DD-r2SCAN run on anatase TiO2 in I41/amd, Al on Ti's site next to a vacancy of O, in its lowest form at each charge (remark: the supercell may bias an open shell's anisotropy; not checked against measurements) finished: slope of defect formation energy vs. (001) biaxial tensile strain, charge state +2, Fermi level at VBM = 7 meV/%, minimum ∂E_form/∂ε over orientations, uniaxial tension along [100] with lateral relaxation, charge state +2, Fermi level at Ev = -53 meV/%, strain coefficient of the formation energy (tension positive) for uniaxial loading along [100] with free lateral relaxation, most positive over orientations, charge +2, Fermi level at EV = 59 meV/%
HSE06 ΔSCF on r2SCAN geometries run on zincite (ZnO), As at the O position, charge -1, atom: O with 4 Zn at 1.95 to 2.00 Å, 3.4 Å from the defect (remark: such values missed their lab check) finished: ΔEB(O 1s) relative to the perfect crystal = -0.64 eV
harmonic transition-state theory on rev-vdW-DF2 run on reaction NH2* + NH* → NH3* + N* on N/Ti-terminated TiN(100) (remark: this method missed its lab check on barriers; a lower minimum than the products' lies just after the saddle) finished: base-10 logarithm of the per-site reverse rate constant in s⁻¹ at 300 °C and unit coverages = 11.6
transition-state theory on r2SCAN+rVV10 run on amorphous WO3 with 4.1 OH per nm² (a model of tungsten's native oxide), MoO2Cl2 adsorbed on a full inhibitor layer of acetic acid (bound by AcOH + OH* → C2H3O2* + H2O; 3.4 per nm²), less one molecule per cell,, 1.46 nm² cell, gas at 10 Pa (remark: not checked against measurements; one patch of a glass that a learned potential made; with estimated vibrations) finished: log10 of the equilibrium fractional coverage of the molecular (non-dissociated) precursor state at 400 °C, ignoring its reactions = -7.5